Task: estimate the HSE06 on r2SCAN geometries result for an O atom (bonded to 3 In; 3.02 Å from the defect) at an O vacancy (charge +2; the missing O was bonded to 3 In and 1 Zn; nearest metals In at 2.3 Å, In at 2.3 Å, Zn at 2.6 Å, In at 2.6 Å and In at 3.7 Å) in amorphous multicomponent oxide with In, Ga and Zn cations in a mole ratio of 5:1:3 (remark: such values missed their lab check; a learned potential made the glass).
Answer: nuclear quadrupole coupling constant C_Q of ¹⁷O 4.51 MHz

Task: estimate the r2SCAN result for an O atom (bonded to 2 In and 1 Ga; 3.08 Å from the defect) at an O vacancy (charge 0; the missing O was bonded to 2 In, 1 Ga and 1 Zn; nearest metals Ga at 1.6 Å, In at 1.9 Å, Zn at 2.0 Å, In at 2.3 Å and In at 3.6 Å) in a-InGaZnO4 model prepared by cooling at 270 K/ps (remark: such values missed their lab check; a learned potential made the glass).
Answer: nuclear quadrupole coupling constant C_Q of ¹⁷O 3.87 MHz and asymmetry parameter η of the electric field gradient tensor 0.39

Q: What does HSE06 on r2SCAN geometries give for an O atom (of a hydroxyl; neighbours In at 2.18 Å (which has 6 O), In at 2.22 Å (6 O), In at 2.38 Å (7 O); H at 0.980 Å; 0.98 Å from the defect) at interstitial H (charge +1; as a hydroxyl; nearest metals In at 2.6 Å, In at 2.7 Å, In at 2.7 Å, In at 3.0 Å and Ga at 3.0 Å) in amorphous In-Ga oxide (In:Ga = 1:1) (remark: such values missed their lab check; a learned potential made the glass; includes a lasting rearrangement of the glass)?
A: The nuclear quadrupole coupling constant C_Q of ¹⁷O is -5.38 MHz and the asymmetry parameter η of the electric field gradient tensor is 0.27.

Task: estimate the r2SCAN result for an O atom (bonded to 2 In and 1 Ga; 3.09 Å from the defect) at interstitial H (charge -1; as H on metal; nearest metals Ga at 1.5 Å, Ga at 3.0 Å, In at 3.0 Å, Ga at 3.1 Å and Ga at 3.2 Å) in amorphous indium gallium oxide with an atomic In:Ga ratio of 3:1 (remark: such values missed their lab check; a learned potential made the glass; usually not the lowest form at this charge).
Answer: nuclear quadrupole coupling constant C_Q of ¹⁷O 4.97 MHz and asymmetry parameter η of the electric field gradient tensor 0.35

Task: estimate the r2SCAN result for an O atom (bonded to 3 In; 3.00 Å from the defect) at an O vacancy (charge +2; the missing O was bonded to 2 In and 1 Ga; nearest metals Ga at 1.8 Å, In at 2.5 Å, In at 2.6 Å, In at 2.9 Å and In at 3.4 Å) in amorphous indium gallium oxide with an atomic In:Ga ratio of 2:1 (remark: such values missed their lab check; a learned potential made the glass; includes a lasting rearrangement of the glass).
Answer: nuclear quadrupole coupling constant C_Q of ¹⁷O 4.00 MHz and asymmetry parameter η of the electric field gradient tensor 0.25

Q: What does r2SCAN give for an O atom (bonded to 2 Ga and 1 Zn at 1.84 to 1.99 Å) in amorphous In-Ga-Zn oxide (In:Ga:Zn = 4:2:3) (defect-free, quenched sample 3) (remark: such values missed their lab check; a learned potential made the glass)?
A: The nuclear quadrupole coupling constant C_Q of ¹⁷O is 5.31 MHz and the asymmetry parameter η of the electric field gradient tensor is 0.72.

Task: estimate the r2SCAN result for an O atom (neighbours Zn at 1.90 Å (which has 4 O), Zn at 1.92 Å (4 O), Zn at 1.93 Å (4 O), In at 2.25 Å (5 O); 2.66 Å from the defect) at interstitial H (charge -1; as H on metal; nearest metals In at 1.8 Å, Ga at 2.2 Å, Zn at 2.3 Å, In at 3.1 Å and In at 3.3 Å) in amorphous In-Ga-Zn oxide (In:Ga:Zn = 3:1:2) (remark: such values missed their lab check; a learned potential made the glass; usually not the lowest form at this charge).
Answer: nuclear quadrupole coupling constant C_Q of ¹⁷O 1.50 MHz and asymmetry parameter η of the electric field gradient tensor 0.30

Task: estimate the r2SCAN result for an O atom (bonded to 4 In at 2.14 to 2.21 Å) in amorphous multicomponent oxide with In, Ga and Zn cations in a mole ratio of 3:1:1 (non-defective cell, melt-quench realization 4) (remark: such values missed their lab check; a learned potential made the glass).
Answer: nuclear quadrupole coupling constant C_Q of ¹⁷O 2.20 MHz and asymmetry parameter η of the electric field gradient tensor 0.61

Task: estimate the HSE06 on r2SCAN geometries result for an O atom (bonded to 1 In, 1 Ga and 1 Zn; 3.25 Å from the defect) at interstitial H (charge +1; as a hydroxyl; nearest metals Ga at 2.5 Å, Zn at 2.6 Å, Zn at 2.6 Å, Zn at 2.7 Å and Zn at 2.7 Å) in amorphous multicomponent oxide with In, Ga and Zn cations in a mole ratio of 1:3:2 (remark: such values missed their lab check; a learned potential made the glass).
Answer: nuclear quadrupole coupling constant C_Q of ¹⁷O 5.63 MHz

Task: estimate the LAK on r2SCAN geometries result for an O atom (bonded to 1 In, 1 Ga and 1 Zn; 3.80 Å from the defect) at interstitial H (charge -1; as H on metal; nearest metals Ga at 1.7 Å, Ga at 1.7 Å, Ga at 2.8 Å, Ga at 3.1 Å and Zn at 3.3 Å) in amorphous In-Ga-Zn oxide (In:Ga:Zn = 2:1:1) (remark: such values missed their lab check; a learned potential made the glass; usually not the lowest form at this charge).
Answer: nuclear quadrupole coupling constant C_Q of ¹⁷O 5.04 MHz

Task: estimate the LAK on r2SCAN geometries result for an O atom (bonded to 4 In; 3.28 Å from the defect) at an O vacancy (charge 0; the missing O was bonded to 4 In; nearest metals In at 1.6 Å, In at 1.8 Å, In at 2.2 Å, In at 2.5 Å and In at 3.6 Å) in a-In2O3 (remark: such values missed their lab check; a learned potential made the glass).
Answer: nuclear quadrupole coupling constant C_Q of ¹⁷O 3.35 MHz

Q: What does HSE06 on r2SCAN geometries give for an O atom (bonded to 2 In and 1 Zn; 2.36 Å from the defect) at an O vacancy (charge 0; the missing O was bonded to 3 In; nearest metals In at 1.3 Å, In at 2.2 Å, In at 3.0 Å, Zn at 3.3 Å and In at 3.3 Å) in amorphous In-Ga-Zn oxide (In:Ga:Zn = 5:1:6) (remark: such values missed their lab check; a learned potential made the glass; includes a lasting rearrangement of the glass)?
A: The nuclear quadrupole coupling constant C_Q of ¹⁷O is 5.30 MHz.